Computed values

Compound & Case & Functional & Remark & Result \\
\hline
SnCl$_{4}$ + SiHCl$_{3}$ → Sn(SiCl$_{3}$)Cl$_{3}$ + HCl (silylation, gas phase) & - & transition-state theory with Eckart tunneling on ωB97M-V//ωB97X-D3(BJ) & not checked against measurements & decadic logarithm of the fraction of reactive collisions in the infinite-pressure limit at 100 °C -36.3; decadic logarithm of the fraction of reactive collisions in the infinite-pressure limit at 200 °C -29.8; decadic logarithm of the fraction of reactive collisions in the infinite-pressure limit at 300 °C -25.5; decadic logarithm of the fraction of reactive collisions in the infinite-pressure limit at 400 °C -22.4 \\
bare TiN(100) & reaction MoOF4 → MoOF3* + F* at a full inhibitor layer of acetylacetone (enol) (bound by Hacac → C5H7O2* + ½ H2; 3.4 per nm²), less one molecule per cell,, 1.78 nm² cell, gas at 10 Pa & transition-state theory on r2SCAN+rVV10 & not checked against measurements; its electronic state is in doubt; with estimated vibrations & log10 of the fraction of impinging molecules that react at 400 °C 0.0 \\